Calculated properties

4H-SiC, Y_C center, polytype 4H, site C(k), defect charge +2, unpaired electrons: 1, Y off-site after relaxation, defect density 1e20 cm^-3, scattering by free carriers excluded by HSE06 (partly with r2SCAN force constants) + T-matrix and Boltzmann transport (remark: the same calculation in r2SCAN missed its lab check on dopants that give free carriers; leaves out scattering by the defect's spin or reorientation; from a small supercell, whose images affect the defect strongly) => average inverse relaxation time for phonon-defect scattering at 2 THz (mass term only) 0.65 ns⁻¹, average inverse relaxation time for phonon-defect scattering at 3 THz (mass term only) 4.4 ns⁻¹, average inverse relaxation time for phonon-defect scattering at 4 THz (mass term only) 24 ns⁻¹, average inverse relaxation time for phonon-defect scattering at 6 THz (mass term only) 330 ns⁻¹, average inverse relaxation time for phonon-defect scattering at 8 THz (mass term only) 98 ns⁻¹, average inverse relaxation time for phonon-defect scattering at 12 THz (mass term only) 69 ns⁻¹